Calculated properties

Compound & System & Functional & Remark & ΔE_a,app (covered − clean), with gas-phase reference states [eV] \\
\hline
reaction Mo((CH3)3CN)2(N(CH3)2)2* → Mo((CH3)3CN)2(N(CH3)2)* + N(CH3)2* on Mo(110) precovered with 3.4 N(CH3)2 per nm² & A = 1.75 nm² & optB88-vdW//rev-vdW-DF2 & the same calculation in rev-vdW-DF2 missed its lab check on clean surfaces' barriers; it binds differently on the clean surface & 4.22 \\